Computed values

amorphous In-Ga-Zn-O (In:Ga:Zn = 1:4:1), O atom (neighbours Ga at 1.81 Å (which has 4 O), Zn at 1.93 Å (4 O), Ga at 2.02 Å (4 O); 2.62 Å from the defect) at interstitial H (charge -1; as H on metal; nearest metals Ga at 1.6 Å, Zn at 2.7 Å, Ga at 3.1 Å, Ga at 3.2 Å and Zn at 3.3 Å) by LAK on r²SCAN geometries (remark: such values missed their lab check; a learned potential made the glass; usually not the lowest form at this charge) => electric quadrupole coupling constant C_Q of the O-17 nucleus 4.00 MHz, EFG asymmetry parameter η 0.65
amorphous In-Ga-Zn-O (In:Ga:Zn = 2:3:1), O atom (bonded to 1 In and 2 Ga; 3.59 Å from the defect) at an O vacancy (charge +2; the missing O was bonded to 2 In, 1 Ga and 1 Zn; nearest metals In at 2.3 Å, Zn at 2.3 Å, In at 2.9 Å, Ga at 2.9 Å and Ga at 3.4 Å) by r²SCAN (remark: such values missed their lab check; a learned potential made the glass) => electric quadrupole coupling constant C_Q of the O-17 nucleus 6.02 MHz, EFG asymmetry parameter η 0.33
amorphous In-Ga-O with In:Ga = 2:1, O atom (bonded to 3 In and 1 Ga; 4.00 Å from the defect) at an O vacancy holding one H (charge -1; as H on metal; the missing O was bonded to 4 In; nearest metals In at 2.1 Å, In at 2.2 Å, In at 2.3 Å, In at 2.4 Å and Ga at 2.7 Å) by HSE06 on r²SCAN geometries (remark: such values missed their lab check; a learned potential made the glass; it may ionize in a larger cell; metals trap two of the electrons, and in HSE06 such forms are almost never as stable as charge +1) => electric quadrupole coupling constant C_Q of the O-17 nucleus -2.53 MHz